Calculated properties

Formula  Functional  Remark  ΔE for moving the solute from its most stable bulk Ru site to the segregation site (negative = downhill) [eV]
Ti diffusion along the (11-22)[1-100] symmetric tilt grain boundary in hcp Ru  DFT (PBEsol)  the same calculation in r2SCAN missed its lab check  -0.30